CdPb2S2Se [P3m1], neutral S-on-Se antisite, 24-atom supercell, referenced to the pure elements | PET-OMAD-S (machine-learned potential) | defect formation enthalpy ΔHf: -0.05 eV
MgSe, (11-20) film, about 8 Å thick | r2SCAN | lattice parameter a: 6.813 Å | b: 7.313 Å | mean nearest-neighbor separation: 2.514 Å | distance between the outermost atomic planes: 6.628 Å
Mg3NH3 [Pm-3m], substitutional Cd on the Mg site, on 1 of 12 sublattice sites | revPBE | calculated largest energy gap near the Fermi level: 2.481 eV | calculated energy separation between the highest filled and lowest empty states: 2.481 eV
Ga4Se3S [Cm], sheet, 1 layer | rev-vdW-DF2 (remark: doubtful) | electron affinity χ: 4.07 eV
SnC (tin carbide) [P63mc], substitutional Bi on the Sn site (site 2 of 2), on 1 of 16 sublattice sites | HSE03 (remark: doubtful) | total magnetic moment per cell: 0.000 Bohr magnetons | max. atomic spin moment ms: 0.000 Bohr magnetons
AlIn2P2As [P3m1] | PBE | lattice parameter a: 4.153 Å | lattice parameter c: 10.21 Å | crystal density: 4.285 g/cm3 | mean nearest-neighbor separation: 2.499 Å | shortest interatomic distance: 2.374 Å
Ti-Co compound TiCo [Pm-3m], (1 1 0)-oriented surface, 10.4 Å thick | MEAM (force field) | γ_surf: 2.80 J/m²
K2TaNbO6 (potassium tantalum niobium oxide) [Fm-3m] | PBEsol | polycrystalline longitudinal elastic wave velocity vl: 7.859 km/s | S-wave velocity of the polycrystalline material: 4.595 km/s | elastic-constant Debye temperature TD: 650.5 K
AlTaO4 [I41md], (110) surface, 6.9 Å film | vdW-DF-C09 | electron affinity χ: 4.67 eV
AlCu [P4/mmm], (110) surface, 7.9 Å film | WC | near-Fermi-level density of states (DOS, window half-width ≈ 0.2 eV): 0.468 states/eV per atom
Al2O3 (aluminum oxide) [R3m], (11-20)-oriented surface, 9.1 Å thick | LDA | electron affinity χ: 3.55 eV [experiment: Al2O3 (phase not stated): electron affinity 1 eV]
GaP (gallium phosphide) [R-3m], (11-20)-oriented surface, 7.8 Å thick | PBE | mean nearest-neighbor separation: 2.287 Å | z_max − z_min of the slab's atomic positions: 6.270 Å | shortest interatomic distance: 2.195 Å
YCu4Al8 [Immm], neutral Al vacancy (10-fold site), 26-atom cell, from the pure elements | PBE (remark: doubtful: it includes the strain energy of another functional's geometry) | defect formation enthalpy ΔHf: 0.46 eV
CuO [P42/mmc], (101) surface, 5.1 Å film | PBE+D3 | near-Fermi-level density of states (DOS, window half-width ≈ 0.2 eV): 0.690 states/eV per atom
orthorhombic RuB2, substitutional Ni on the Ru site, on 1 of 8 sublattice sites | WC | near-Fermi-level density of states (DOS, window half-width ≈ 0.4 eV): 0.303 states/eV per atom
ScInAlN3 (scandium indium aluminum nitride) [Imm2], (0 1 0)-oriented surface, 6.7 Å thick | PBEsol | VBM depth below vacuum: 4.43 eV